First-principles data

| Formula | System | Functional | Remark | Energy barrier for the surface reaction from the adsorbed initial state [eV] | Ea,app (from the gas-phase reactant) [eV] |
|---|---|---|---|---|---|
| the reaction SiH3OC(CF3)(CHC(CF3)(O))* → hfac* + SiH3* on Ir(111) | hfac: hexafluoroacetylacetonate | rev-vdW-DF2 | this method missed its lab check; the path may rise further; it probably has a faster way to split; only an estimate, as no saddle converged; further bonds break past the saddle | 0.14 | -0.07 |